Calculated properties

r2SCAN+rVV10 predicts that InZnLaSe₃ (Cmcm) has a formation enthalpy of -1.3 eV atom⁻¹. DFT-r2SCAN predicts that Ir₂RuLa₅ (Cm) has a formation enthalpy of -0.6 eV atom⁻¹. DFT-r2SCAN predicts that Cu₄Pd₅Ni (P4/mmm) has a formation enthalpy of -0.1 eV atom⁻¹. DFT-r2SCAN predicts that AgNaF₆ (R3̄) has a formation enthalpy of -1.4 eV atom⁻¹. DFT-r2SCAN predicts that In₃IrY₃Si₂ (P6̄2m) has a formation enthalpy of -0.8 eV atom⁻¹. DFT-r2SCAN gives Cs2MnGaH6 (P-3m1) a formation enthalpy of -0.2 eV atom⁻¹. DFT-r2SCAN predicts that Al₂ZnCr (I4̄m2) has a formation enthalpy of -0.1 eV atom⁻¹. r2SCAN+rVV10 gives Cu₂KRb₃P₂ (Pm) a formation enthalpy of -0.4 eV atom⁻¹. DFT-r2SCAN gives Ag₂SeF₆ (C2/m) a formation enthalpy of -1.5 eV atom⁻¹. r2SCAN+U gives NiLiK₂Cl₆ (R3̄m) a formation enthalpy of -1.6 eV atom⁻¹. DFT-r2SCAN predicts that Sc₅PS₄ (Immm) has a formation enthalpy of -2.1 eV atom⁻¹. DFT-r2SCAN predicts that Ag₂SbS₃ (Immm) has a formation enthalpy of -0.2 eV atom⁻¹. DFT-r2SCAN predicts that Al₂CuS₄ (Fd3̄m) has a formation enthalpy of -1.0 eV atom⁻¹. r2SCAN+U gives KLiPu2O4 (Cmcm) a formation enthalpy of -2.9 eV atom⁻¹. DFT-r2SCAN gives BiIrSb (P2₁/c) a formation enthalpy of -0.3 eV atom⁻¹. DFT-r2SCAN predicts that Ru₂CaGeC (Cmcm) has a formation enthalpy of -0.4 eV atom⁻¹. DFT-r2SCAN gives ZrRbCs₂OF₅ (I4mm) a formation enthalpy of -3.4 eV atom⁻¹. DFT-r2SCAN gives Nb3Ru (P4/mmm) a formation enthalpy of -0.2 eV atom⁻¹. DFT-r2SCAN predicts that Ag₂LaCa (Fm3̄m) has a formation enthalpy of -0.3 eV atom⁻¹. DFT-r2SCAN predicts that Sn₃PdRh₂La₃ (P6̄2m) has a formation enthalpy of -0.9 eV atom⁻¹. DFT-r2SCAN gives ZnCu₄Zr₅ (P4/mmm) a formation enthalpy of -0.2 eV atom⁻¹. r2SCAN+rVV10 predicts that BiTl₂KCl₆ (R3) has a formation enthalpy of -1.4 eV atom⁻¹. r2SCAN+rVV10 gives PbLa₂Se (I4₁/amd) a formation enthalpy of -1.5 eV atom⁻¹. DFT-r2SCAN predicts that Ba2In2O5 (I-42m) has a formation enthalpy of -2.2 eV atom⁻¹. r2SCAN+rVV10 gives Ga₂PtI₆Cl₂ (C2/m) a formation enthalpy of -0.6 eV atom⁻¹. r2SCAN+rVV10 gives Cs₅P₂I₂ (Cmce) a formation enthalpy of -1.1 eV atom⁻¹. r2SCAN+rVV10 predicts that C₂₁H₁₄BrNO (P1̄) has a formation enthalpy of 0.0 eV atom⁻¹. DFT-r2SCAN predicts that RhSrSi₂ (Cmcm) has a formation enthalpy of -0.7 eV atom⁻¹. r2SCAN+U+rVV10 predicts that AlMnCl₅ (C2/c) has a formation enthalpy of -1.7 eV atom⁻¹. r2SCAN+rVV10 predicts that C₁₆H₁₃Cl₃N₂O₃S (P1̄) has a formation enthalpy of -0.2 eV atom⁻¹. r2SCAN+U predicts that NaFeCr2O8 (C2/m) has a formation enthalpy of -1.8 eV atom⁻¹. DFT-r2SCAN predicts that Tl2CuRhF6 (Fm-3m) has a formation enthalpy of -1.8 eV atom⁻¹.